Formula; Symmetry; Case; Method; Remark; Result
MoO₂Br₂* dissociation to MoOBr₂* + O* at the (111) surface of molybdenum; -; -; optB88-vdW//rev-vdW-DF2; "the same calculation in rev-vdW-DF2 missed its lab check; it probably has a faster way to split"; "activation barrier from the adsorbed reactant 0.69 eV; energy of the transition state relative to the gas-phase reactant -5.65 eV"
aqueous Si(OCH3)2(CH2CH2CH3)-OCH3; -; before any attack on the bond shown by the dash; ωB97M-V/SMD//B3LYP-D4; -; "Si-O Wiberg bond order (bond to the leaving group) 0.74; intrinsic atomic orbital charge on the central Si 1.82 e; intrinsic atomic orbital charge on the leaving O -0.76 e; HOMO energy -10.273 eV; LUMO energy (may be a diffuse state) 1.067 eV"
amorphous HfO2 with 6.7 OH per nm²; -; "reaction O-H* + Hf(NMe2)4 → O-Hf(NMe2)3* + HNMe2 (Hf(NMe2)4 = tetrakis(dimethylamido)hafnium) at a full inhibitor layer of butylphosphonic acid (bound by BuPO3H2 + OH* → PC4H10O3* + H2O; 3.3 per nm²), less one molecule per cell,, 1.19 nm² cell"; r2SCAN+rVV10; "not checked against measurements; one patch of a glass that a learned potential made"; "transition-state energy (relative to the separated reactants) -1.02 eV; activation barrier (from the adsorbed state) 0.00 eV; shift of the transition-state energy by the inhibitor (inhibited less uninhibited surface, each at its best site) 1.03 eV"
dipolar dissociation (DD) channel e⁻ + SnH₃(CF₃) → H⁻ + [SnH₂(CF₃)]⁺ + e⁻ (gas phase); -; -; B2GP-PLYP-D3(BJ)//ωB97X-D3(BJ); not checked against measurements; thermochemical threshold energy at 0 K 10.64 eV
low-density a-InGaZnO₄ model with ρ = 4.75 g·cm⁻³; -; "In atom (neighbours O at 2.02, 2.06, 2.07 and 2.11 Å; nearest metal Ga at 3.13 Å; 2.48 Å from the defect) at an O vacancy (charge +2; the missing O was bonded to 1 In and 2 Ga; nearest metals In at 2.5 Å, Ga at 2.6 Å, Ga at 2.8 Å, Zn at 3.3 Å and Zn at 3.3 Å)"; HSE06 on r2SCAN geometries; "such values missed their lab check, which had only other elements; a learned potential made the glass"; "quadrupole coupling C_Q of ¹¹⁵In 358 MHz; field-gradient asymmetry η 0.59"
(010) surface of YF₃; -; reaction YH2* + F* + H2(g) → YH3* + HF(g) at a top Y atom (originally bonded to 8 F), in-plane supercell area: 1.66 nm2; HSE06-D3(BJ)//r2SCAN+rVV10; not checked against measurements; reaction energy of the ligand's uptake 2.22 eV
half-Heusler MgPtSb; F-43m; (001) top surface, current in that plane and perpendicular to [110], single crystal with fully diffuse surfaces; r2SCAN + a Boltzmann size-effect model; "not checked against measurements; its bulk resistivity comes from a calculation that missed its lab check"; "square-wire resistivity at 295 K (5 nm wide) 36.1 μΩ cm; square-wire resistivity at 295 K (10 nm wide) 23.3 μΩ cm; square-wire resistivity at 295 K (20 nm wide) 17.0 μΩ cm"
amorphous Ta₂O₅ surface bearing 4.7 OH groups per nm²; -; "reaction Ru(tmm)(CO)3 → Ru(tmm)(CO)2* + CO (Ru(tmm)(CO)3 = tricarbonyl(trimethylenemethane)ruthenium) at a full inhibitor layer of ethanol (bound by EtOH + OH* → C2H5O* + H2O; 4.7 per nm²), 1.27 nm² periodic slab model"; r2SCAN+rVV10; "not checked against measurements; a surface atom is drawn up, over an unknown barrier; from a constrained structure, not a true saddle; one patch of a glass that a learned potential made; the slab has a lower form"; "transition-state energy (relative to the separated reactants) 3.13 eV; activation barrier (from the adsorbed state) 3.66 eV; shift of the transition-state energy by the inhibitor (inhibited less uninhibited surface, each at its best site) 2.44 eV"
α-quartz silicon(IV) oxide; -; P–P defect pair (PSi–PSi), charge +1, spin 1/2, about C1 symmetry, nucleus: P with 4 O at 1.56 to 1.93 Å, part of the defect and with the most spin; PBEsol on HSE06 geometries; "this charge is never the stable one; the isotropic part lacks core polarization; in a test radical the isotropic part was over 25% off the all-electron value"; "isotropic ³¹P hyperfine coupling a 3486 MHz; axial ³¹P hyperfine coupling b (A∥ = a + 2b) 138 MHz"
aqueous-phase In–P bond scission in the InP cluster model In(OH)₂(H₂O)-PH₂ by CH3COOH; -; +3 explicit H₂O, c(etchant) = 1 mol/L, metal first coordinates the entering group, alternative to the most favorable path found; PBE0-D3(BJ)/SMD//B3LYP-D4; "this method missed its lab check; the metal has fewer neighbors than in many solids, so may react far more easily than its film; the metal may hold too few waters; ωB97M-V's barriers on metals are below measured ones"; Gibbs energy barrier at 25 °C (largest rise from the reactants or any minimum reached first) 93.8 kJ/mol
vacuum-separated ZrO₂ (010) slab containing 6 cation layers and constructed from the monoclinic structure (space group P21/c); -; each face with 1 extra O in peroxide form per 27 Å² surface cell; r2SCAN on r2SCAN+rVV10 geometries; not checked against measurements; "surface energy (mean of both faces, relative to the crystal and free O2 at 0 K) 1.35 J/m²; energy relative to the bulk monoclinic (P21/c) phase and free O2 at 0 K 376.1 meV per cation; energy change from the bare film (per O added as a peroxide, taking up O2, negative if favorable) -0.065 eV; magnitude of the difference between its faces' vacuum levels 0.00 eV"
Si(001)-(2×1):H at an in-plane strain of +1.5%; -; "reaction H* + H* → H2(g) (recombinative desorption; both atoms leave one Si atom) with both atoms from the first of two neighbouring top atoms that aren't dimerised (SiH-H and SiH-H), 2.44 nm² simulation cell"; r2SCAN+rVV10; "not checked against measurements; includes a rearrangement after desorption"; desorption energy of the gaseous product -0.14 eV
tetragonal (P42/nmc) ZrO2 with Ce on 6.25% of the cation sites; -; clamped to the polar phase's (111) plane at +2% biaxial strain, in its own lowest orientation, one quasi-random Zr30Ce2O64 cell; HSE06 on r2SCAN+rVV10 geometries; "not checked against measurements; the tetragonal cell is distorted, and is tetragonal only on average"; calculated band gap (counting any defect levels) 4.02 eV
CH2CHCHCCH2 adsorbed on Si-terminated PtSi(011) (axes b < a < c); -; -; detailed balance with unit sticking on r2SCAN+rVV10//rev-vdW-DF2; the same calculation in rev-vdW-DF2 missed its lab check on binding energies; "log10 of the desorption rate constant in s⁻¹ (200 °C) -16.2; log10 of the desorption rate constant in s⁻¹ (300 °C) -10.2; log10 of the desorption rate constant in s⁻¹ (400 °C) -5.9"
interstitial O₂ molecule in amorphous In-Ga-Zn oxide (In:Ga:Zn = 2:1:3); -; at a void-edge site hosting molecular O₂ (S = 1) at q = 0, neither O coordinated to a metal, EF = EC, O₂ gas reference; DD-PBE0; "a learned potential made the glass; not checked against measurements, and a related check on crystals missed; without dispersion; one site in one model"; "formation energy (charge 0) 0.73 eV; formation energy (charge -1) 0.22 eV; formation energy (charge -2) -0.70 eV"
the gas-phase reaction TiCpH(NMe2)2 → TiCp(NMe2) + HNMe2; -; -; transition-state theory on r2SCAN-D4//PBE0-D3(BJ); "not checked against measurements; the saddle lies below the separated products; the program warned about an electronic state; the products need a change of spin"; "log10 of the high-pressure rate constant in s⁻¹ (200 °C) -5.5; log10 of the high-pressure rate constant in s⁻¹ (300 °C) -2.2; log10 of the high-pressure rate constant in s⁻¹ (400 °C) 0.1"
pristine Ir(111); -; "reaction SiMe3(NMe2) → C5H14NSi* + H* (by C-H scission; SiMe3(NMe2) = (dimethylamino)trimethylsilane), 1.02 nm² surface unit cell, gas-phase pressure of 10 Pa"; transition-state theory on rev-vdW-DF2//r2SCAN+rVV10; this method missed its lab check on sticking probabilities; "Arrhenius activation energy of the reaction from the adsorbed state (250 °C) 0.37 eV; log10 of the rate constant of the reaction from the adsorbed state in s⁻¹ (250 °C) 8.1; log10 of the reverse rate constant in s⁻¹ (250 °C) 5.0; log10 of the reaction probability per collision (250 °C) -1.0"
gaseous Ta(NEt2)2; -; name: bis(diethylamido)tantalum; binary-encounter-Bethe (BEB) theory on Hartree-Fock orbitals with an ωB97M-V threshold; "not checked against measurements; Hartree-Fock's electronic state may differ from DFT's"; "electron-impact ionization rate coefficient (Maxwellian electrons, kT = 2 eV) 2.7e-15 m³/s; electron-impact ionization rate coefficient (Maxwellian electrons, kT = 3 eV) 1.2e-14 m³/s; electron-impact ionization rate coefficient (Maxwellian electrons, kT = 5 eV) 5.6e-14 m³/s; electron-impact ionization rate coefficient (Maxwellian electrons, kT = 10 eV) 2.4e-13 m³/s"
alpha-trisilicon tetranitride; No. 159; Pt-for-Si substitution (PtSi), Wyckoff position 6c, coordinated by 4 N at an average distance of 1.74 Å; r²SCAN; this charge state isn't settled; Bader charge of the Pt atom (defect charge 0) 1.10 e
SiHMe3 adsorbed on hydroxylated anatase TiO2(001), with 4.7 terminal OH per nm²; -; adsorbed as the whole molecule, 0.78 per square nanometre; RPBE-D3//r2SCAN+rVV10; "not checked against measurements; the real surface's reconstruction is left out"; adsorption energy (negative if bound) -0.57 eV
formation of [Cu(CH₅N)(H₂O)₃]⁺ from [Cu(H₂O)₄]⁺ and CH₅N in aqueous solution with release of H₂O; -; ligand, in any protonation state: methylamine; ωB97M-V/C-PCM//B3LYP-D4 with no outer waters; the same calculation in ωB97M-V/SMD missed its lab check; log10 of the binding constant at 25 °C 6.3
interstitial O at the metastable form of the coincidence interface of Si-terminated NiSi2(111) with N-terminated TiN(111); -; lowest-energy site, one solute atom per 0.88 nm², 7:12 surface unit cell match, twist angle 10.9°, TiN strain -2.8% and -2.8%; r²SCAN; "an idealized interface, with no sites tried inside the TiN; the clean interface may be only metastable"; "shortest O-Si distance from the solute 1.62 Å; shortest O-Ni distance from the solute 2.08 Å; Bader charge of the O solute -1.64 e; Voronoi volume of the O solute 11.6 Å³"
gas-phase reaction Ge(SMe)4 → Ge(SMe)3 + SMe; -; -; a collision-limit estimate on PBE0-D3(BJ); not checked against measurements; "log10 of an upper bound on the high-pressure rate constant in s⁻¹ (200 °C) -12.5; log10 of an upper bound on the high-pressure rate constant in s⁻¹ (300 °C) -6.9; log10 of an upper bound on the high-pressure rate constant in s⁻¹ (400 °C) -2.9"
pristine Ru(0001); -; "dicarbonyl(cyclopentadienyl)(ethyl)ruthenium adsorbed on a full inhibitor layer of bis(dimethylamino)dimethylsilane (bound by SiMe2(NMe2)2 → SiC6H17N2* + ½ H2; 1.9 per nm²), less one molecule per cell,, 1.57 nm² periodic slab model"; rev-vdW-DF2//r2SCAN+rVV10; not checked against measurements; molecular adsorption energy (negative if bound) -2.02 eV
gallium monoarsenide (GaAs); No. 216; O substituting for As at the As core of a 90° Shockley partial, Burgers vector 1/6⟨112⟩, line along ⟨110⟩, glide plane (111), core structure: glide set, with the double-period reconstruction, one defect per 16.0 Å of line; r²SCAN; "this method missed its lab check in Si; includes the potential of a charged line, which depends on the cell"; "binding energy to the dislocation (positive if they attract, Fermi level 0.2 eV above the valence band) 1.54 eV; binding energy to the dislocation (positive if they attract, Fermi level 0.82 eV above the valence band) 2.84 eV"
substitutional Cl at the O site in amorphous Ga₂O₃; -; on a threefold O site with Ga neighbors at 1.79, 1.86 and 1.98 Å in the pristine host, Fermi energy at the conduction band edge, with respect to ½Cl₂ and ½O₂; DD-PBE0; "a learned potential made the glass; not checked against measurements; one site in one model"; formation energy (charge +1) 4.09 eV
pristine (001) facet of C54-type TiSi₂; -; C atom (bonded to 3 H and O) of intact adsorbed MeOH, coverage 0.64 × 10¹⁴ cm⁻²; PBEsol ΔSCF on r2SCAN+rVV10 geometries; "not checked against measurements; the thin slab distorts; the surface is metastable, as it has a lower form"; core-level C 1s binding-energy shift (relative to C bonded to 3 H and O in gaseous MeOH, after adding the adsorbate-free surface's work function) -1.43 eV
dipolar dissociation (DD) channel e⁻ + AlCl₂(NH₂) → Cl⁻ + [AlCl(NH₂)]⁺ + e⁻ (gas phase); -; -; B2GP-PLYP-D3(BJ)//ωB97X-D3(BJ); not checked against measurements; thermochemical threshold energy at 0 K 8.80 eV
H-elimination step cyclo[C(CCH)CCHCHCH]* → cyclo[C(CC)CCHCHCH]* + H* on a NiAl(110) slab with Al/Ni termination; -; -; harmonic transition-state theory on r2SCAN+rVV10//rev-vdW-DF2; the same calculation in rev-vdW-DF2 missed its lab check on barriers; "log10 of the forward rate constant in s⁻¹ (200 °C) 3.2; log10 of the forward rate constant in s⁻¹ (300 °C) 5.0; log10 of the forward rate constant in s⁻¹ (400 °C) 6.2; log10 of the backward rate constant in s⁻¹ (300 °C, per site at unit coverages) 5.5"
HF-induced splitting of the Si–N bond in a water-solvated silicon nitride cluster (Si(NHSiH₃)₂F-NHSiH₃); -; associative attack at 1 molar etchant, with 3 more water molecules included explicitly; DLPNO-CCSD(T)/CBS//B3LYP-D4 plus ωB97M-V/SMD solvation; "this method missed its lab check; in ωB97M-V/SMD it lies below a neighboring minimum, so is no barrier from that side"; Gibbs energy of the second transition state relative to the separated reactants (H transfer, 25 °C) 35.6 kJ/mol
monoclinic (P21/c) HfO2 with Gd on 3.12% of the cation sites and F on 1.56% of the anion sites; -; stress-free, one quasi-random Hf31GdO63F cell; r2SCAN+rVV10; not checked against measurements; "shortest edge of the pseudocubic cell 5.105 Å; middle edge of the pseudocubic cell 5.194 Å; longest edge of the pseudocubic cell 5.271 Å"
asymmetric 52.2° grain boundary (5 -11 3)/(-5 -9 7) (Σ31) in fcc Cu; -; -; r²SCAN; -; "excess volume per area 0.23 Å; shortest Cu-Cu distance 2.28 Å"